RuSe<sub>2</sub> (C2/m, no. 12), two-dimensional (2D) nanosheet, 1L / LDA / electron affinity: 4.3 eV